Computed values

Crystal  System  Method  Remark  Nitrogen 1s ionisation energy referred to the adsorbate-free surface's vacuum level after calibration against a single measured line [eV]
hydroxylated (1̄11) surface of monoclinic ZrO₂ with 4.5 bridging OH groups per nm²  N atom (in C4H13N2OZr; bonded to 2 C and Zr, and to Zr of the surface) of the adsorbed product of the step O-Zr(NMe2)3* + H2O → O-Zr(NMe2)2(OH)* + HNMe2 (earlier: Zr(NMe2)4 binds at O-H and loses NMe2 as HNMe2), coverage 0.75 per nm²  PBEsol ΔSCF on r2SCAN+rVV10 geometries  its lab check passed, but had no case like this; the product may have lower forms  402.77